{"compound": "Ti3Al (10-10) (P6_3/mmc) grown on SrBi2O4 (100) (C2/m)", "method": "r2SCAN+rVV10", "shortest interatomic distance across the interface [Å]": 1.78, "interfacial dipole [eV]": 1.60}
{"compound": "Ta2C (10-10) (P-3m1) grown on ScAlN2 (100) (Pmc2_1) [wurtzite (11-20)]", "method": "r2SCAN+rVV10", "shortest interatomic distance across the interface [Å]": 2.09, "interfacial dipole [eV]": -0.07}
{"compound": "Fm-3m TaN(100) on P-3m1 BaMg2As2(10-11)", "method": "r2SCAN+rVV10", "shortest interatomic distance across the interface [Å]": 2.16, "interfacial dipole [eV]": 0.46}
{"compound": "Fm-3m YB12(110) on F-43m BeSe(110)", "method": "r2SCAN+rVV10", "shortest interatomic distance across the interface [Å]": 1.97, "interfacial dipole [eV]": 0.99}
{"compound": "PrCd (100) (Pm-3m) grown on NbFeSb (100) (F-43m)", "method": "r2SCAN+rVV10", "shortest interatomic distance across the interface [Å]": 2.43, "interfacial dipole [eV]": -0.61}
{"compound": "HfTe3 (001) (P2_1/m) grown on Ga2Te5 (121) (I4/m)", "method": "r2SCAN+rVV10", "shortest interatomic distance across the interface [Å]": 3.60, "interfacial dipole [eV]": -0.20}
{"compound": "PtSn (10-10) (P6_3/mmc) grown on SrMoO4 (001) (I4_1/a)", "method": "r2SCAN+rVV10", "shortest interatomic distance across the interface [Å]": 2.29, "interfacial dipole [eV]": 0.78}
{"compound": "YSi (010) (Cmcm) grown on Sb2Te3 (0001) (R-3m)", "method": "r2SCAN+rVV10", "shortest interatomic distance across the interface [Å]": 3.18, "interfacial dipole [eV]": -1.59}